Relaxed structures from a DFT study of a C vacancy near the interface of SiO2 on 4H-SiC(11-20)

They can include metastable forms and reference structures, such as a clean host or a free molecule. Learned potentials proposed many of the starting structures, and made any amorphous part.

A periodic cell (C79H4O57Si106), relaxed in HSE06:
246
Lattice="10.6618 0 0 0 10.0772 0 0.455 0.5969 26.1351" pbc="T T T"
C 8.111 2.117 0.536
Si 2.813 0.154 0.621
C 2.84 2.077 0.586
C 4.564 7.08 0.649
C 6.426 9.526 0.637
Si 8.13 0.216 0.731
Si 4.584 5.19 0.717
C 10.065 7.223 0.745
Si 6.358 7.626 0.67
C 1.091 9.514 0.747
Si 1.038 2.639 0.776
Si 6.341 2.734 0.777
C 0.952 4.535 0.786
C 6.351 4.603 0.828
Si 9.939 5.355 0.791
Si 1.188 7.672 0.894
Si 9.039 2.733 2.139
Si 0.146 0.176 2.223
Si 5.468 0.152 2.172
Si 3.716 2.671 2.182
C 3.705 4.556 2.24
C 7.293 7.114 2.224
Si 3.74 7.717 2.244
Si 9.068 7.777 2.236
C 3.693 9.62 2.191
C 9.036 9.663 2.236
C 5.479 2.041 2.262
C 0.139 2.06 2.269
C 9.048 4.625 2.272
Si 1.934 5.167 2.289
Si 7.271 5.231 2.311
C 2.006 7.037 2.374
Si 2.826 0.173 3.74
C 2.817 2.066 3.737
C 8.157 2.095 3.721
C 6.383 9.623 3.726
Si 8.153 0.202 3.76
Si 1.037 2.686 3.794
Si 6.376 2.689 3.779
C 1.044 4.568 3.82
C 6.375 4.579 3.813
Si 4.605 5.206 3.775
Si 9.938 5.22 3.803
C 4.64 7.106 3.769
C 9.945 7.121 3.78
Si 1.064 7.727 3.823
Si 6.407 7.739 3.762
C 1.054 9.616 3.76
Si 0.165 0.176 5.303
Si 5.495 0.176 5.277
C 0.158 2.067 5.325
C 5.492 2.068 5.31
Si 3.715 2.692 5.283
Si 9.047 2.702 5.286
C 3.719 4.583 5.312
C 9.051 4.589 5.327
Si 1.946 5.212 5.334
Si 7.276 5.217 5.327
C 1.957 7.107 5.347
C 7.288 7.112 5.301
Si 3.733 7.733 5.302
Si 9.059 7.743 5.31
C 3.721 9.622 5.277
C 9.047 9.633 5.294
Si 2.835 0.179 6.816
Si 8.166 0.183 6.829
C 2.83 2.074 6.823
C 8.161 2.077 6.829
Si 6.385 2.697 6.842
Si 4.617 5.217 6.843
C 4.626 7.112 6.839
C 9.957 7.116 6.843
Si 6.401 7.74 6.83
C 1.059 9.627 6.84
C 6.391 9.627 6.816
Si 1.053 2.697 6.857
C 1.061 4.586 6.868
C 6.39 4.587 6.856
Si 9.949 5.22 6.852
Si 1.069 7.739 6.868
C 3.728 9.628 8.342
C 0.167 2.078 8.4
C 5.497 2.077 8.377
Si 3.721 2.7 8.359
Si 9.054 2.701 8.373
C 3.731 4.59 8.38
C 9.063 4.591 8.381
Si 1.956 5.22 8.398
Si 7.29 5.221 8.378
C 1.965 7.116 8.405
C 7.301 7.116 8.361
Si 3.735 7.743 8.37
Si 9.077 7.743 8.375
C 9.061 9.63 8.363
Si 0.173 10.26 8.381
Si 5.503 10.261 8.352
C 2.831 2.079 9.886
C 8.161 2.078 9.907
Si 1.054 2.702 9.945
Si 6.387 2.701 9.915
C 1.074 4.595 9.938
C 6.402 4.589 9.912
Si 4.634 5.223 9.904
Si 9.961 5.221 9.91
C 4.646 7.112 9.904
C 9.978 7.116 9.912
Si 1.097 7.749 9.947
Si 6.415 7.751 9.881
C 1.068 9.636 9.918
C 6.396 9.636 9.883
Si 2.841 10.256 9.877
Si 8.173 10.262 9.895
Si 3.711 2.691 11.421
Si 9.046 2.701 11.445
C 3.743 4.603 11.444
C 9.07 4.591 11.435
Si 7.3 5.228 11.431
C 7.301 7.119 11.411
Si 3.786 7.76 11.437
Si 9.094 7.754 11.438
C 3.733 9.631 11.39
C 9.069 9.636 11.419
Si 5.493 10.274 11.416
C 5.488 2.091 11.455
C 10.814 2.091 11.501
Si 1.967 5.227 11.478
C 2.017 7.12 11.51
Si 10.842 10.266 11.468
C 2.774 2.051 12.878
Si 9.987 5.239 12.948
Si 6.398 7.785 12.901
C 6.385 9.653 12.923
Si 8.155 10.233 12.947
C 8.125 2.062 12.973
Si 6.369 2.706 13.009
C 1.117 4.631 13.034
C 6.412 4.618 12.984
Si 4.626 5.12 12.998
C 9.994 7.12 12.959
C 1.057 9.63 12.996
Si 2.841 10.229 12.966
Si 1.06 2.727 13.056
Si 1.122 7.765 13.061
C 3.828 9.64 14.298
Si 3.613 2.581 14.403
Si 9.021 2.723 14.431
C 7.27 7.169 14.434
Si 9.043 7.709 14.449
C 9.05 9.56 14.433
C 5.406 2.08 14.522
C 9.06 4.609 14.451
Si 7.314 5.312 14.478
Si 5.466 10.244 14.494
Si 10.779 10.197 14.524
C 10.771 2.028 14.596
C 3.764 4.538 14.561
Si 2.024 5.357 14.581
C 1.995 7.221 14.638
Si 3.537 8.192 15.215
H 8.54 9.929 15.33
H 2.903 2.186 15.633
O 4.843 7.283 15.647
O 6.253 9.496 15.749
O 5.517 2.715 15.828
O 0.978 5.006 15.783
O 6.454 5.032 15.836
O 9.716 6.918 15.77
Si 10.043 5.302 15.883
Si 6.345 7.862 15.912
O 0.604 9.456 15.901
O 8.496 2.338 15.952
O 0.371 2.424 15.985
Si 5.014 4.295 15.973
Si 1.391 8.076 16.263
O 2.888 8.55 16.68
Si 9.724 2.807 16.933
O 9.622 4.429 17.189
O 4.328 4.588 17.39
O 6.991 7.518 17.366
O 0.911 7.277 17.596
O 9.74 2.095 18.349
Si 7.002 8.105 18.89
Si 4.382 4.308 18.976
O 5.54 8.784 19.024
O 8.326 9.038 19.041
Si 1.322 7.703 19.11
O 3.898 2.818 19.286
O 2.897 8.014 19.29
O 5.913 4.456 19.444
O 0.355 8.959 19.424
O 3.629 10.414 19.554
O 3.439 5.336 19.766
Si 4.125 8.923 19.789
Si 9.25 2.199 19.884
O 7.707 2.626 19.948
O 1.091 6.471 20.14
O 7.163 7.088 20.129
Si 9.575 9.302 20.056
Si 3.233 1.709 20.227
O 1.639 1.94 20.288
O 9.473 0.753 20.52
Si 6.783 3.758 20.61
O 10.121 3.22 20.774
Si 2.303 5.674 20.867
O 7.666 4.887 21.328
Si 0.931 2.921 21.355
O 9.529 8.473 21.424
O 4.386 8.609 21.358
O 1.715 4.319 21.489
Si 7.117 6.375 21.578
O 5.814 3.172 21.732
O 3.701 1.741 21.771
O 5.592 6.389 22.119
O 2.969 6.517 22.08
Si 4.322 7.355 22.372
Si 4.964 2.183 22.652
O 0.97 2.238 22.833
O 8.029 6.991 22.764
Si 8.891 8.349 22.882
O 5.846 0.908 23.038
O 7.899 9.553 23.241
O 4.376 7.899 23.89
Si 7.137 0.68 23.976
O 8.043 2.025 23.957
O 4.51 2.918 24.006
O 10.087 8.277 23.98
O 10.036 3.749 24.074
Si 0.848 3.104 24.191
O 2.207 3.999 24.366
O 7.601 4.559 24.461
Si 8.637 3.294 24.767
Si 3.638 3.664 25.122
Si 3.963 8.348 25.373
Si 10.305 8.979 25.414
O 6.46 10.513 25.448
O 4.325 5.086 25.54
Si 7.788 5.792 25.522
O 7.47 7.413 25.486
O 0.977 9.945 25.539
O 3.872 9.983 25.483
O 9.162 10.119 25.551
O 0.76 2.442 25.668
H 6.017 2.911 25.744
O 9.396 5.646 25.694
O 2.482 7.737 25.714
H 1.931 5.527 26.048

A periodic cell (C79H4O57Si106, charge -1, net moment 1 μB), relaxed in HSE06:
246
Lattice="10.6618 0 0 0 10.0772 0 0.455 0.5969 26.1351" pbc="T T T"
C 8.119 2.12 0.536
Si 2.822 0.156 0.623
C 2.846 2.079 0.586
C 4.572 7.082 0.647
C 6.435 9.529 0.637
Si 8.139 0.218 0.733
Si 4.592 5.192 0.72
C 10.073 7.226 0.744
Si 6.366 7.628 0.672
C 1.099 9.517 0.746
Si 1.046 2.642 0.779
Si 6.349 2.737 0.779
C 0.961 4.538 0.786
C 6.359 4.606 0.828
Si 9.947 5.358 0.795
Si 1.197 7.675 0.896
Si 9.047 2.736 2.143
Si 0.155 0.178 2.226
Si 5.477 0.154 2.175
Si 3.723 2.674 2.185
C 3.713 4.559 2.239
C 7.301 7.116 2.221
Si 3.749 7.719 2.247
Si 9.078 7.779 2.239
C 3.702 9.623 2.188
C 9.045 9.666 2.235
C 5.486 2.043 2.26
C 0.146 2.063 2.268
C 9.056 4.628 2.272
Si 1.942 5.169 2.293
Si 7.279 5.234 2.315
C 2.014 7.04 2.373
Si 2.834 0.175 3.743
C 2.825 2.068 3.734
C 8.165 2.098 3.718
C 6.392 9.626 3.723
Si 8.162 0.205 3.763
Si 1.045 2.689 3.798
Si 6.383 2.692 3.782
C 1.052 4.571 3.819
C 6.383 4.582 3.811
Si 4.613 5.209 3.78
Si 9.947 5.223 3.808
C 4.649 7.109 3.767
C 9.954 7.124 3.779
Si 1.074 7.729 3.829
Si 6.416 7.742 3.765
C 1.063 9.618 3.758
Si 0.174 0.179 5.308
Si 5.504 0.179 5.28
C 0.165 2.07 5.323
C 5.5 2.071 5.307
Si 3.722 2.696 5.287
Si 9.055 2.705 5.291
C 3.727 4.586 5.31
C 9.059 4.592 5.326
Si 1.954 5.215 5.341
Si 7.283 5.22 5.333
C 1.967 7.111 5.348
C 7.298 7.115 5.297
Si 3.744 7.736 5.309
Si 9.069 7.745 5.316
C 3.729 9.624 5.274
C 9.056 9.636 5.291
Si 2.845 0.18 6.82
Si 8.174 0.186 6.833
C 2.836 2.076 6.818
C 8.167 2.08 6.826
Si 6.39 2.701 6.846
C 4.636 7.115 6.838
C 9.969 7.12 6.841
Si 6.411 7.742 6.834
C 1.068 9.63 6.838
C 6.4 9.63 6.811
Si 1.06 2.7 6.862
C 1.068 4.589 6.868
C 6.397 4.59 6.854
Si 4.623 5.222 6.851
Si 9.957 5.224 6.858
Si 1.081 7.742 6.879
C 3.737 9.628 8.336
C 0.172 2.082 8.397
C 5.501 2.08 8.371
Si 3.724 2.705 8.363
Si 9.06 2.706 8.377
C 3.736 4.593 8.378
C 9.069 4.596 8.379
Si 1.964 5.225 8.407
Si 7.295 5.227 8.384
C 1.977 7.119 8.407
C 7.317 7.12 8.353
Si 3.75 7.742 8.389
Si 9.093 7.746 8.383
C 9.07 9.634 8.359
Si 0.182 10.262 8.388
Si 5.509 10.263 8.355
C 2.828 2.077 9.872
C 8.164 2.083 9.901
Si 1.062 2.711 9.947
Si 6.39 2.71 9.915
C 1.077 4.604 9.941
C 6.404 4.594 9.907
Si 4.632 5.225 9.922
Si 9.966 5.23 9.916
C 4.658 7.112 9.904
C 9.999 7.123 9.916
Si 6.421 7.747 9.881
C 1.077 9.636 9.915
C 6.403 9.638 9.876
Si 2.848 10.262 9.875
Si 8.177 10.265 9.895
Si 1.133 7.75 9.974
C 5.491 2.102 11.44
Si 3.71 2.689 11.414
Si 9.048 2.71 11.443
C 3.734 4.566 11.431
C 9.067 4.597 11.43
Si 7.286 5.236 11.441
C 7.307 7.126 11.402
Si 9.089 7.755 11.437
C 9.077 9.64 11.41
C 3.736 9.661 11.367
Si 5.496 10.295 11.409
C 10.817 2.094 11.495
Si 1.991 5.239 11.487
C 2.078 7.133 11.534
Si 3.92 7.788 11.522
Si 10.848 10.267 11.465
Si 6.274 7.829 12.822
C 2.773 2.041 12.876
Si 9.984 5.243 12.944
C 6.407 9.698 12.907
Si 2.848 10.224 12.945
Si 8.157 10.25 12.934
C 8.13 2.071 12.962
Si 6.364 2.711 13.003
C 1.114 4.632 13.033
C 6.392 4.599 12.977
Si 4.579 5.128 13.021
C 9.996 7.123 12.954
C 1.059 9.629 12.995
Si 1.065 2.73 13.052
Si 1.135 7.76 13.06
C 3.849 9.599 14.258
Si 3.598 2.546 14.42
Si 9.014 2.736 14.417
C 9.038 4.621 14.439
Si 7.277 5.325 14.446
C 7.213 7.181 14.38
Si 8.998 7.713 14.418
C 9.041 9.563 14.418
C 5.402 2.067 14.52
Si 5.477 10.24 14.469
Si 10.769 10.198 14.514
C 10.762 2.034 14.589
C 3.722 4.463 14.594
Si 2.018 5.341 14.591
C 1.988 7.214 14.651
Si 3.533 8.185 15.214
H 8.527 9.935 15.311
H 2.904 2.046 15.624
O 4.821 7.277 15.693
O 6.245 9.492 15.74
O 5.527 2.697 15.832
O 0.941 5.022 15.782
O 6.431 5.032 15.818
O 9.662 6.931 15.761
O 8.489 2.344 15.942
Si 10.007 5.319 15.866
Si 6.332 7.856 15.884
O 0.585 9.463 15.899
O 0.365 2.431 15.982
Si 5.003 4.271 15.959
Si 1.381 8.085 16.248
O 2.87 8.58 16.671
Si 9.714 2.823 16.915
O 9.596 4.442 17.182
O 6.994 7.524 17.348
O 4.342 4.572 17.397
O 0.905 7.286 17.59
O 9.731 2.114 18.34
Si 7.016 8.104 18.865
Si 4.398 4.303 18.972
O 5.56 8.796 19.031
O 8.346 9.031 19.034
Si 1.338 7.705 19.092
O 3.927 2.812 19.305
O 2.917 8.002 19.279
O 0.381 8.966 19.431
O 5.925 4.462 19.456
O 3.623 10.408 19.556
O 3.451 5.325 19.77
Si 4.138 8.921 19.779
Si 9.256 2.204 19.873
O 7.71 2.619 19.971
Si 9.593 9.305 20.044
O 1.105 6.476 20.131
O 7.174 7.087 20.113
Si 3.244 1.706 20.23
O 1.652 1.95 20.29
O 9.489 0.756 20.505
Si 6.791 3.761 20.62
O 10.127 3.222 20.771
Si 2.313 5.678 20.86
O 7.676 4.892 21.334
Si 0.937 2.929 21.352
O 9.546 8.485 21.42
O 4.391 8.613 21.353
O 1.715 4.329 21.492
Si 7.127 6.384 21.564
O 5.818 3.183 21.745
O 3.711 1.732 21.777
O 5.604 6.4 22.113
O 2.979 6.518 22.076
Si 4.33 7.361 22.366
Si 4.971 2.184 22.656
O 0.977 2.245 22.831
O 8.038 7.003 22.751
Si 8.903 8.357 22.875
O 5.859 0.912 23.039
O 7.913 9.562 23.237
O 4.381 7.904 23.887
Si 7.15 0.685 23.977
O 8.055 2.031 23.957
O 4.513 2.913 24.011
O 10.095 8.282 23.978
O 10.044 3.755 24.075
Si 0.857 3.11 24.19
O 2.217 4.004 24.364
O 7.612 4.565 24.461
Si 8.647 3.299 24.771
Si 3.645 3.665 25.126
Si 3.971 8.351 25.372
Si 10.312 8.981 25.415
O 6.471 10.515 25.446
O 4.335 5.088 25.538
Si 7.796 5.796 25.525
O 7.478 7.416 25.483
O 0.983 9.949 25.538
O 3.88 9.986 25.48
O 9.169 10.122 25.549
O 0.77 2.447 25.666
H 6.029 2.917 25.742
O 9.404 5.65 25.694
O 2.489 7.741 25.712
H 1.939 5.531 26.049

A periodic cell (C79H4O57Si106, charge -2), relaxed in HSE06:
246
Lattice="10.6618 0 0 0 10.0772 0 0.455 0.5969 26.1351" pbc="T T T"
C 8.116 2.115 0.537
Si 2.82 0.15 0.628
C 2.844 2.074 0.586
C 4.57 7.077 0.649
C 6.432 9.524 0.639
Si 8.136 0.212 0.738
Si 4.59 5.186 0.724
C 10.071 7.221 0.745
Si 6.364 7.623 0.676
C 1.097 9.511 0.749
Si 1.042 2.636 0.782
Si 6.346 2.731 0.782
C 0.958 4.532 0.787
C 6.357 4.601 0.829
Si 9.944 5.352 0.799
Si 1.195 7.669 0.9
Si 9.044 2.73 2.15
Si 5.474 0.148 2.18
Si 0.153 0.171 2.232
Si 3.72 2.667 2.19
C 3.711 4.552 2.239
C 7.299 7.111 2.222
Si 9.075 7.773 2.245
C 3.699 9.617 2.19
C 9.043 9.66 2.236
C 5.483 2.037 2.26
C 0.143 2.056 2.268
C 9.053 4.622 2.273
Si 1.939 5.163 2.298
Si 7.276 5.228 2.32
Si 3.747 7.713 2.254
C 2.012 7.033 2.375
C 2.822 2.061 3.733
C 8.161 2.091 3.718
C 6.389 9.619 3.725
Si 2.832 0.168 3.751
Si 8.159 0.198 3.769
Si 1.042 2.682 3.803
Si 6.379 2.685 3.787
C 1.049 4.565 3.819
C 6.38 4.575 3.812
Si 4.61 5.202 3.786
Si 9.944 5.217 3.814
C 4.646 7.102 3.771
C 9.952 7.118 3.78
Si 1.073 7.722 3.837
Si 6.413 7.735 3.773
C 1.06 9.611 3.76
Si 0.172 0.171 5.316
Si 5.5 0.171 5.289
C 0.161 2.063 5.322
C 5.496 2.064 5.305
Si 3.718 2.688 5.293
Si 9.051 2.699 5.297
C 3.724 4.579 5.309
C 9.055 4.586 5.325
Si 1.952 5.208 5.348
Si 7.279 5.214 5.34
C 7.296 7.109 5.299
Si 3.742 7.727 5.324
Si 9.066 7.739 5.323
C 3.727 9.616 5.276
C 9.053 9.63 5.291
C 1.965 7.103 5.351
Si 2.843 0.168 6.832
Si 8.171 0.179 6.84
C 2.831 2.064 6.814
C 8.162 2.074 6.824
C 4.633 7.106 6.849
C 9.968 7.114 6.842
Si 6.407 7.735 6.846
C 1.066 9.621 6.84
C 6.397 9.623 6.811
Si 1.057 2.692 6.868
Si 6.385 2.695 6.853
C 1.064 4.582 6.866
C 6.393 4.583 6.852
Si 4.619 5.213 6.859
Si 9.954 5.218 6.864
Si 1.082 7.734 6.891
C 3.737 9.613 8.339
C 0.165 2.074 8.393
C 5.496 2.072 8.368
Si 3.718 2.692 8.368
Si 9.055 2.703 8.38
C 3.73 4.578 8.37
C 9.062 4.591 8.376
Si 1.962 5.217 8.414
Si 7.287 5.224 8.392
C 1.978 7.111 8.411
C 7.313 7.117 8.355
Si 3.753 7.727 8.425
Si 9.089 7.741 8.391
C 9.067 9.629 8.358
Si 0.181 10.254 8.396
Si 5.505 10.254 8.365
C 2.818 2.052 9.86
C 8.159 2.081 9.898
Si 1.062 2.705 9.947
Si 6.383 2.709 9.919
C 1.066 4.598 9.933
C 6.399 4.589 9.904
Si 4.618 5.208 9.932
Si 9.962 5.231 9.916
C 4.659 7.089 9.934
C 10.003 7.122 9.911
Si 6.412 7.738 9.901
C 1.075 9.627 9.914
C 6.401 9.632 9.877
Si 2.85 10.239 9.89
Si 8.172 10.263 9.9
Si 1.141 7.741 9.991
C 5.483 2.099 11.431
Si 3.698 2.676 11.404
Si 9.046 2.72 11.44
C 3.707 4.517 11.4
C 9.059 4.602 11.422
Si 7.273 5.246 11.445
C 7.33 7.131 11.397
Si 9.093 7.756 11.434
C 3.735 9.637 11.373
C 9.082 9.646 11.407
Si 5.486 10.29 11.416
C 10.813 2.094 11.49
Si 1.992 5.24 11.481
C 2.081 7.13 11.539
Si 10.851 10.266 11.464
Si 4.022 7.728 11.647
Si 6.255 7.902 12.769
C 2.766 2.032 12.871
Si 9.977 5.25 12.936
C 6.438 9.755 12.909
Si 2.852 10.216 12.932
Si 8.168 10.283 12.929
C 8.129 2.099 12.954
Si 1.064 2.733 13.046
Si 6.346 2.737 12.992
C 1.104 4.632 13.026
C 6.354 4.617 12.961
Si 4.51 5.237 12.968
C 9.992 7.129 12.954
C 1.058 9.629 12.995
Si 1.137 7.758 13.05
C 3.868 9.576 14.237
Si 3.588 2.56 14.408
Si 9.005 2.759 14.405
C 9.015 4.641 14.428
Si 7.243 5.35 14.413
C 7.189 7.207 14.353
Si 8.977 7.727 14.401
C 9.041 9.578 14.412
C 5.393 2.079 14.514
Si 10.766 10.207 14.508
Si 5.485 10.255 14.457
C 10.753 2.045 14.583
C 3.698 4.461 14.582
Si 2.013 5.344 14.582
C 1.977 7.22 14.655
Si 3.53 8.179 15.208
H 8.524 9.951 15.302
H 2.906 2.016 15.602
O 4.812 7.283 15.723
O 6.241 9.505 15.741
O 5.521 2.716 15.824
O 0.917 5.04 15.77
O 6.414 5.055 15.8
Si 9.984 5.34 15.849
O 9.638 6.952 15.757
O 8.481 2.361 15.935
Si 4.985 4.288 15.925
Si 6.324 7.867 15.863
O 0.578 9.48 15.904
O 0.359 2.443 15.98
Si 1.372 8.097 16.232
O 2.858 8.593 16.665
Si 9.706 2.845 16.899
O 9.583 4.461 17.174
O 6.993 7.541 17.338
O 4.345 4.582 17.386
O 0.898 7.302 17.587
O 9.724 2.138 18.331
Si 7.024 8.115 18.848
Si 4.403 4.307 18.952
O 5.574 8.816 19.044
O 8.358 9.036 19.032
Si 1.347 7.714 19.078
O 3.94 2.814 19.3
O 2.93 7.999 19.275
O 0.4 8.978 19.442
O 5.925 4.468 19.456
O 3.614 10.41 19.556
O 3.455 5.319 19.767
Si 4.143 8.927 19.773
Si 9.257 2.216 19.862
O 7.708 2.62 19.983
Si 9.605 9.316 20.038
O 1.112 6.486 20.124
O 7.182 7.095 20.101
Si 3.247 1.715 20.221
O 1.657 1.967 20.285
O 9.5 0.769 20.495
Si 6.789 3.767 20.618
O 10.126 3.232 20.768
Si 2.317 5.685 20.85
Si 0.936 2.942 21.347
O 7.675 4.899 21.33
O 9.553 8.504 21.421
O 4.387 8.625 21.353
O 1.711 4.343 21.493
Si 7.132 6.394 21.55
O 3.715 1.737 21.77
O 5.82 3.193 21.752
O 5.61 6.416 22.107
O 2.985 6.522 22.07
Si 4.331 7.369 22.362
Si 4.972 2.189 22.654
O 8.045 7.008 22.739
O 0.977 2.253 22.826
Si 8.906 8.364 22.87
O 5.859 0.916 23.039
O 7.91 9.562 23.238
O 4.378 7.904 23.886
Si 7.148 0.686 23.979
O 8.055 2.03 23.959
O 4.508 2.911 24.011
O 10.093 8.283 23.979
O 10.042 3.753 24.076
Si 0.857 3.111 24.189
O 2.217 4.005 24.363
O 7.611 4.563 24.462
Si 8.646 3.297 24.776
Si 3.643 3.662 25.13
Si 3.969 8.346 25.376
Si 10.309 8.977 25.42
O 6.469 10.513 25.446
O 4.334 5.083 25.539
Si 7.793 5.791 25.53
O 7.474 7.411 25.483
O 0.98 9.946 25.539
O 3.877 9.981 25.482
O 9.166 10.118 25.55
O 0.77 2.444 25.662
H 6.028 2.916 25.742
O 9.402 5.646 25.696
O 2.486 7.738 25.712
H 1.936 5.526 26.051
